DFT results

r2SCAN+rVV10 predicts that Fr3TeSe (space group No. 174) has a heat of formation of -1.16 eV atom⁻¹. r2SCAN+rVV10 shifted to the HSE06 gap predicts that C10H9BrClNO2 (space group No. 4) has a refractive index n (λ → ∞) of 1.78, an electronic contribution to the dielectric constant of 3.15, a n at 589 nm of 1.81, an optical anisotropy Δn in the long-wavelength limit of 0.170, a Δn(589 nm) of 0.198 and a Vd of 29. r2SCAN shifted to the HSE06 gap gives CsLaPdO3 (space group No. 12) a calculated absorption threshold measured from the band-gap energy of 1.12 eV, an energy at which direct absorption first reaches 10 per micrometre of 3.51 eV, a direct absorption coefficient at 589 nm of 0.00 per μm and an ideal solar cell efficiency η (thickness L = 0.5 μm, direct absorption) of 2.8 %. r²SCAN gives Ag2Zn5Ga (space group I4mm) a reflectance at 450 nm of 80 %, a reflectance at 550 nm of 79 %, a reflectance at 633 nm of 82 % and a reflectance at 650 nm of 82 %. r²SCAN gives ZrInSn (space group No. 63) a B0 of 90 GPa. HSE gives MgFe2Br8 (space group No. 12) a calculated smallest direct gap of 2.85 eV. r²SCAN gives YNi2Zn5 (space group Immm) a shortest Ni–Zn distance of 2.38 angstrom and a shortest Y–Ni distance of 2.93 angstrom. r²SCAN predicts that Sc11Cu4Al9 (space group No. 65) has a reflectance at 450 nm of 55 %, a reflectance at 550 nm of 56 %, a reflectance at 633 nm of 56 % and a reflectance at 650 nm of 56 %. r²SCAN predicts that PdInSn (space group No. 216) has a real part of the dielectric function at 633 nm of 3.7 and an absorptive part ε2 of the complex permittivity for 633 nm light of 25. r2SCAN+rVV10 predicts that ordered Hf0.5Ti0.5Bi2 (space group No. 97) has a magnitude of CQ(Ti) of 21.3 MHz, a Ti NQR frequency ν_NQR (highest line) of 4.56 MHz, an electric field gradient Vzz at Bi of -47.9 ×10²¹ V/m², a bismuth electric field gradient (EFG) asymmetry parameter of 0.47, a magnitude of CQ(Bi) of 489 MHz and a Bi NQR frequency ν_NQR (highest line) of 80.0 MHz. HSE predicts that Rb3Sr2UTe6 (space group No. 12) has a calculated E_gap of 1.52 eV. r²SCAN gives Ca2La2Ru (space group No. 123) a volume of 35.7 Å^3/atom. r2SCAN+rVV10 predicts that CsK3Ag2Sb2 (space group No. 6) has a density of states effective mass for electrons of 0.40 mₑ, an effective conduction band density of states (300 K) of 6.3e+18 cm^-3, a CB1–CB2 separation of 0.49 eV, an effective hole mass of 3.8 mₑ, a hole DOS effective mass of 9.6 mₑ and a 300 K effective density of valence-band states NV of 7.5e+20 cm^-3. HSE gives Tl(acac) (C5H7O2Tl) (space group No. 45) a calculated E_gap of 3.92 eV. r²SCAN predicts that Ca2CoIr3Ga4 (space group P-4m2) has a PDOS(EF) of calcium 3d orbitals per eV per atom of Ca of 0.24, a PDOS(EF) of cobalt 3d orbitals per eV per atom of Co of 0.86, a PDOS(EF) of iridium 5d orbitals per eV per atom of Ir of 0.43, a PDOS(EF) of gallium 4s orbitals per eV per atom of Ga of 0.056 and a PDOS(EF) of gallium 4p orbitals per eV per atom of Ga of 0.37. r2SCAN shifted to the HSE06 gap predicts that MnSc2S4 (space group No. 12) has a refractive index n (λ → ∞) of 2.64, an electronic contribution to the dielectric constant of 6.96, a n at 589 nm of 2.93, an optical anisotropy Δn in the long-wavelength limit of 0.078, a Δn(589 nm) of 0.169 and an energy at which direct absorption first reaches 1 per micrometre of 2.32 eV.